Simulation summary

When R-3m KPrO2(0001) on Fd-3m Ge(111) is calculated with r2SCAN+rVV10, the work of separation is 0.483 J/m², the shortest distance across is 3.54 Å and the interface dipole is -3.70 eV.
When Ta(110) on top of baddeleyite-structured HfO2(111) is calculated with r2SCAN+rVV10 (remark: this method failed a lab check: a work of adhesion's change between two substrates), the work of separation is 2.28 J/m², the work of adhesion (at most twice the metal's surface energy) is 2.28 J/m² and the contact angle is 102 degrees.